DFT results

Compound & Space group & Case & Functional & Remark & Surface energy [J/m²] \\
\hline
Hg$_{3}$Bi$_{2}$O$_{6}$ (10-11) surface & R-3c & - & r²SCAN+rVV10 & perhaps lowered by a distortion & 0.39 \\
Zn$_{3}$MgO$_{4}$ (11-20) surface & P6$_{3}$mc & - & r2SCAN & - & 1.23 \\
WSn$_{4}$O$_{11}$ (100) surface & P-1 & - & r2SCAN & - & 0.74 \\
PtRh$_{3}$Y$_{4}$SbTe$_{3}$ (10-11) surface & R3m & - & r²SCAN+rVV10 & may be polar & 1.28 \\
Y$_{5}$Si$_{2}$Sb$_{2}$ (100) surface & Cmce & - & r2SCAN & - & 0.71 \\
BaAlGe & P-6m2 & (0001) surface & r2SCAN & - & 0.81 \\
InAl4Bi2Sb3 & R3m & (11-23) surface & r²SCAN+rVV10 & - & 0.69 \\
In2BiAs2 & P-6m2 & (10-11) surface & r²SCAN+rVV10 & - & 0.43 \\
AlV$_{3}$H (311) surface & P4$_{2}$/mnm & - & r2SCAN & - & 2.38 \\
Au$_{5}$ZrSc$_{4}$ (310) surface & C2/m & - & r2SCAN & - & 1.33 \\
SnSiF6 & R-3m & (12-32) surface & r²SCAN+rVV10 & perhaps lowered by a distortion & 0.41 \\
AgInTe$_{2}$ (silver indium ditelluride) & I-42d & (102) facet & r²SCAN+rVV10 & - & 0.42 \\